{"compound": "AgCrTe4", "space_group": "#10", "method": "GGA-PBEsol", "average distance from the Ag site to its 4 nearest neighbors [Å]": 2.724}
{"compound": "AgBi3O6", "space_group": "P2/m", "method": "r²SCAN", "average distance from the Ag site to its 4 nearest neighbors [Å]": 2.004}
{"compound": "Ag2AlGaTe4", "space_group": "Pc", "method": "HSE", "average distance from the Ag site to its 4 nearest neighbors [Å]": 2.803}
{"compound": "InCd2AgSe4", "space_group": "#8", "method": "r²SCAN", "average distance from the Ag site to its 4 nearest neighbors [Å]": 2.646}